Computed values

formula & space group & method & result \\
\hline
tetragonal IrNiPt6 & I4/mmm & DFT-r2SCAN & magnetic moment at the Ni site 1.13 Bohr magnetons; magnetic moment at the Ir site 0.37 Bohr magnetons \\
trigonal Cl6MnPa & P-31m & r²SCAN+U+rVV10 & magnetic moment at the Mn site 4.48 Bohr magnetons; magnetic moment at the Pa site -0.89 Bohr magnetons; magnetic moment at the Cl site 0.04 Bohr magnetons \\